DFT results

* clean amorphous InGaZnO4, surface Ga atom (bonded to 4 O, and to I of the adsorbate; 1.8 Å below the adsorbate-free surface's top heavy atom) beside intact adsorbed SiH2I2, surface coverage 0.86 nm⁻²: r2SCAN+rVV10 (remark: one small patch, and a learned potential made the glass; at best metastable, as a reacted form is lower) shortest bond length Ga-O 1.83 Å, longest bond length Ga-O 2.07 Å, bond length Ga-I (to the adsorbate) 2.87 Å